Simulation summary

According to PBEsol on HSE06 geometries, a pair made of Ba substituting for Hf and a missing O atom in m-hafnium oxide (charge -3, spin 1/2, on the O site with 3 Hf at a mean 2.08 Å, about C1 symmetry, nucleus: Hf with 6 O at 2.15 to 2.41 Å, with the most spin) (remark: hardly checked against measurements for such a metal; the orbital term is left out, and may be large; the isotropic part lacks core polarization) has a ¹⁷⁷Hf Fermi contact hyperfine interaction of 148 MHz and a dipolar ¹⁷⁷Hf hyperfine coupling constant T (A∥ = a_iso + 2T) of -8.94 MHz.